Simulation summary

We ran r²SCAN with semicore states on a Zn atom (bonded to 4 O at 1.91 to 2.04 Å) in InGaZnO₄ quenched into the amorphous state at 3 K ps⁻¹ (pristine structure from quench run 2) (remark: such values missed their lab check; a learned potential made the glass) and found that its ⁶⁷Zn quadrupolar coupling constant C_Q is 18.9 MHz.
When a C interstitial in cubic diamond (C) (charge -2, atom: C with 3 C at 1.33 to 1.40 Å, bonded to the defect's own C) is calculated with r²SCAN ΔSCF (remark: such values missed their lab check), the C 1s core-level shift relative to the perfect crystal is -7.02 eV, the initial-state component of the carbon 1s XPS chemical shift, referenced to the defect-free host is -6.58 eV and the final-state contribution to the C 1s core-level shift relative to the perfect crystal is -0.44 eV.
When Ge solute substituting for Cu at the edge dislocation with Burgers vector 1/2⟨110⟩ in Cu (space group Fm3̄m) (dislocation with b = 1/2⟨110⟩ lying along ⟨112⟩ in the (111) slip plane, defect–image distance 8.7 Å along the line) is calculated with r²SCAN on PBEsol geometries (remark: this method missed its lab check), the defect–dislocation interaction energy, with attraction counted as positive is 0.16 eV.
When CH₂CCH* dissociation into CH₂C* and CH* on Co(0001) is calculated with harmonic transition-state theory on r²SCAN+rVV10//rev-vdW-DF2 (remark: the same calculation in rev-vdW-DF2 missed its lab check on barriers), the log10 of the forward rate constant in s⁻¹ at 200 °C is -1.0, the log10 of the forward rate constant in s⁻¹ at 300 °C is 1.5, the log10 of the forward rate constant in s⁻¹ at 400 °C is 3.2 and the log10 of the reverse rate constant in s⁻¹ at 300 °C, per site at unit coverages is 7.9.